Calculations on tetragonal Ti$_{2}$MoMn [P4/mmm] with r2SCAN meta-GGA yield a states at the Fermi level of 1.24 per eV per atom.
With r2SCAN+rVV10 shifted to the HSE06 gap, we obtain for monoclinic K$_{2}$SmHoTe$_{4}$ [P2/m] a refractive index at 589 nm (perpendicular to the ab plane) of 2.60, a refractive index at 589 nm (along a) of 2.94 and a refractive index at 589 nm (along b) of 2.94.
With r2SCAN meta-GGA, we obtain for tetragonal Sr$_{2}$Pt$_{4}$As$_{2}$P [I$\bar{4}$m2] a mean interband ε2 from 800 to 2500 nm of 23.
With r2SCAN meta-GGA, we obtain for TiCuP2 [P4/nmm] a states at the Fermi level per eV per atom of its element (Ti 3d) of 0.90, a states at the Fermi level per eV per atom of its element (Cu 3d) of 0.067 and a states at the Fermi level per eV per atom of its element (P 3p) of 0.12.